[DFT-r2SCAN] Pd5Al2 (Ibam): magnetic moment = 0.00 μB per atom
[DFT-r2SCAN] Al18Ni9Mn8Cr (C2/m, no. 12): formation energy = -0.48 eV atom⁻¹
[r²SCAN+U+rVV10] MoNaRb2Cl6 (Fm-3m, no. 225): highest magnetic moment on any atom = 2.13 Bohr magnetons, saturation magnetization = 0.00 T, energy of the lowest non-ferromagnetic order relative to the ferromagnetic state = -3 meV per magnetic atom
[r²SCAN+U+rVV10] (112) V4Ti2O9 surface (C2/c, no. 15): surface energy σ = 1.65 J m-2
[DFT-r2SCAN] Mg17Sr2H (C2, no. 5), no spin: V/N = 24.4 Å³/atom
[r²SCAN+rVV10] CsSb2O4(PO4) (C2/m): crystal density = 4.61 g/cm³, energy above the convex hull of competing phases = -19 meV/atom, E_coh per atom = 4.70 eV atom⁻¹
[r²SCAN+rVV10] kesterite SnHgCu2S4: crystal density = 5.67 g/cm³, energy above the convex hull of competing phases = 14 meV/atom, E_coh per atom = 3.48 eV atom⁻¹, density of states at the Fermi level = 0.00 per eV per atom [experiment: SnHgCu2S4 (tetragonal, I-42m): density 5.66 g/cm³ (X-ray density)]
[DFT-PBEsol] Sc5Mo2 (I4/mmm): crystal density = 4.74 g/cm³, energy above the convex hull of competing phases = 30 meV/atom, density of states at the Fermi level = 1.26 per eV per atom
[DFT-r2SCAN] (103) ScY4Si2B8 surface (P4/mbm, no. 127): surface energy σ = 1.93 J m-2
[the study of adsorption in HSE06 (starting from r²SCAN's structures)] Pd7Ge (Fm-3m), (111) surface: energy of sulfur adsorption with the Heyd–Scuseria–Ernzerhof (HSE06) functional = -1.507 eV
[r²SCAN+rVV10] AlCoLi2O4 (C2/m, no. 12): bulk modulus B = 162 GPa
[DFT-r2SCAN] BeZnGe2N4 (Pc, no. 7), neutral nitrogen monovacancy, N-rich: defect formation enthalpy ΔH_f = 3.09 eV